DFT results

At the DFT-r2SCAN level, HgIn₉Ni₂ in P6/mmm, No. 191 shows a mean absorption of a small sphere in water from 700 to 1350 nm of 2.6 μm² per μm³ and a mean absorption of a small sphere in water from 400 to 700 nm of 9.9 μm² per μm³.
According to DFT (LDA), Ca₂MgN in R-3m, No. 166 has a formation energy of -0.74 eV/atom.
At the r2SCAN+rVV10 level, H₉KNaRe in P-62m, No. 189 shows a theoretical band gap of 5.57 eV.
At the full matrix elements in PBEsol, on HSE06's bands level, F₆GaK₂Li in Fm-3m, No. 225 (carriers: electrons) shows an electron mobility from full matrix elements of 20 cm²/(V s).